According to HSE06, Ca2 F8 Sn1 [C2/m, #12] has a ⟨d<sub>NN</sub>⟩ (Ca site, 8-fold coordination) of 2.413 Å.